[r2SCAN] HgZnS2 (Cm), +1.5% biaxial strain in the (010) plane: calculated min. direct gap = 0.746 eV